{"compound": "layered hexagonal ZnO doped with 8.33 cat% Be, held flat", "system": "wz (0001) in-plane lattice, ε∥ = -2%, 1 SQS, Zn44Be4O48", "method": "HSE06 on r2SCAN+rVV10 geometries", "remark": "not checked against measurements", "valence band maximum relative to that of the wurtzite film, aligned at the anions [eV]": -0.03, "conduction band minimum relative to that of the wurtzite film, aligned at the anions [eV]": 0.06}